Calculated properties

[LAK on r2SCAN geometries] non-crystalline InGaZnO4, Zn atom (neighbours O at 1.89, 1.91, 1.91 and 2.47 Å; nearest metal Ga at 2.92 Å; 4.52 Å from the defect) at an O vacancy holding one H (charge 0; as H on metal; the missing O was bonded to 3 In and 1 Zn; nearest metals Zn at 1.8 Å, In at 2.2 Å, In at 2.4 Å, In at 2.6 Å and Zn at 3.0 Å) (remark: a learned potential made the glass; it may ionize in a larger cell; this form is never the stable one in HSE06): net s spin on the atom (in its PAW sphere) = 0.002 electrons, net p spin on the atom (in its PAW sphere) = 0.009 electrons, net d spin on the atom (in its PAW sphere) = 0.011 electrons